Computed values

Formula  Space group  Case  Functional  Remark  Result
sapphire (Al2O3)  -  Cl–vacancy complex (Cl_O–V_Al), charge -1, spin 1/2, about C1 symmetry, nucleus: Al with 6 O at 1.82 to 2.00 Å, 1.88 Å from the atom with the most spin  r2SCAN on HSE06 geometries  -  quadrupole coupling eQVzz/h of ²⁷Al -2.30 MHz; net spin on the atom (in its Voronoi cell) -0.004 electrons
gas-phase dissociative ionization e⁻ + SiH(OEt) → SiH⁺ + OEt + 2 e⁻  -  -  r2SCAN-D4//ωB97X-D3(BJ)  not checked against measurements; a structure keeps a stray imaginary mode  thermochemical threshold energy at 0 K 12.59 eV
alpha-Ge  -  Zr_i diffusion, path: the lowest for long-range travel, charge +2  HSE06 hybrid DFT  the same calculation in r2SCAN missed its lab check  migration volume (positive if pressure raises the barrier) 12.6 Å³; slope of the migration barrier with tensile biaxial strain in the (001) plane -74 meV/%; slope of the migration barrier with tensile strain under uniaxial stress along [110] (minimum over orientations) -49 meV/%; slope of the migration barrier with tensile strain under uniaxial stress along [110] (maximum over orientations) -23 meV/%
one Mg atom on defect-free freestanding single-layer 1T-PtSe2  -  -  HSE06+rVV10 on r2SCAN+rVV10 geometries  the same calculation in r2SCAN+rVV10 missed its lab check; may not be converged  binding energy (at its deepest site, against the free atom, positive if bound) 1.57 eV; energy relative to the free atom (at the transition state for passing through) 0.20 eV
adsorbed SiF on Mo(110) with preadsorbed O at 10.7 atoms/nm²  -  surface cell area 1.12 nm²  rev-vdW-DF2  the layer has a lower arrangement that the search missed  net Bader charge on the adsorbate -0.14 e; work function change on adsorption 0.36 eV; highest harmonic wavenumber of the adsorbate 885 cm-1
m-Hf0.5Zr0.5O2 (100) slab in vacuum (P21/c, 7 cation layers)  -  Hf and Zr ordered on alternating planes, unpassivated  r2SCAN+rVV10  not checked against measurements  mean bond length of O bound to 2 cations (at the face with the lower vacuum level) 2.04 Å; mean Bader charge of O bound to 2 cations (at the face with the lower vacuum level) -1.27 e; mean bond length of O bound to 3 cations (at the face with the lower vacuum level) 2.08 Å; mean Bader charge of O bound to 3 cations (at the face with the lower vacuum level) -1.30 e
the reaction BHF* → BH* + F* on Rh(211)  -  -  optB88-vdW//rev-vdW-DF2  the same calculation in rev-vdW-DF2 missed its lab check; a lower path, on which other bonds change too, may exist  activation barrier from the adsorbed reactant 0.92 eV
LuRhGe  Pnma  r2SCAN structure, axes b < a < c  r2SCAN with spin–orbit coupling + Boltzmann transport with a constant relaxation time  the same calculation in r2SCAN missed its lab check on Hall coefficients for a constant mean free path  ordinary weak-field Hall coefficient at 295 K (negative if electron-like) (field along a) 3.45 ×10⁻¹⁰ m³/C; ordinary weak-field Hall coefficient at 295 K (negative if electron-like) (field along b) 2.44 ×10⁻¹⁰ m³/C; ordinary weak-field Hall coefficient at 295 K (negative if electron-like) (field along c) -3.10 ×10⁻¹⁰ m³/C; ordinary weak-field Hall coefficient at 295 K (negative if electron-like) (averaged over directions) 0.930 ×10⁻¹⁰ m³/C
tricarbonyl(2,3-dimethylbutadiene)ruthenium adsorbed on β-Si3N4(0001) with 6.0 F and 6.0 NH per nm²  -  adsorbed as the whole molecule, 0.67 per square nanometre  ωB97M-V//r2SCAN+rVV10  not checked against measurements  adsorption energy (negative if bound) -0.66 eV
interstitial H in amorphous InGaZnO4 (cooled at 270 K/ps)  -  168-atom sample no. 7, Fermi level at the conduction band minimum, against ½H2  r2SCAN meta-GGA  a learned potential made the glass; not checked against measurements; includes a lasting rearrangement of the glass  formation energy at the most stable site (charge -1, as a hydroxyl beside two trapped electrons) 0.53 eV
A-type La2O3  -  Cl substitutional on O, 1a site coordinated by 6 La and 6 O, average neighbour distance 2.94 Å, with elemental reservoirs  rev-vdW-DF2 with HSE06 band edges  a lower state may be missing; not checked against measurements  formation energy with Fermi level in mid gap 1.41 eV; most stable charge with Fermi level in mid gap 1 e
tetragonal BaTiO3  P4mm  N on O's site, on the 2c site with 2 Ti neighbours at a mean 1.99 Å  r2SCAN with HSE06 band edges  the perfect host is probably unstable at 0 K; the host's gap is unsure; this method missed its lab check  transition level above valence band (+2/0) 1.34 eV; transition level below conduction band (+2/0) 1.97 eV; transition level above valence band (0/-1) 1.48 eV; transition level below conduction band (0/-1) 1.82 eV
Si dangling bond (backed by three Si) with added Cl near the interface of nitrided SiO2 on Si(001)  -  1.4 Å on the silicon side of interface no. 1  HSE06 hybrid DFT  one site in one model; the site was built around H, so may be tight; a lower structure may be missing; not checked against measurements  passivation reaction energy (negative if exothermic) exchanging atoms with Cl2 molecules (Fermi level at mid-gap of Si) -2.48 eV; passivation reaction energy (negative if exothermic) from HCl, releasing 1/2 H2 (Fermi level at mid-gap of Si) -1.50 eV
the Σ5 (001) twist grain boundary in C11b MoSi2  -  -  r2SCAN meta-GGA  -  radius of the largest interstitial hole, to the nearest nucleus 2.12 Å
S at the Σ5 (310)[001] symmetric tilt grain boundary in fcc Ag  -  substituting for Ag 2.4 Å from the boundary plane, one solute atom per 1.07 nm²  r2SCAN meta-GGA  this method missed its lab check  segregation energy from a substitutional site in bulk Ag (negative if bound) -0.15 eV
1:4:1 amorphous In-Ga-Zn oxide (In:Ga:Zn atomic ratio)  -  -  DD-PBE0  a learned potential made the glass  electronic dielectric constant 3.40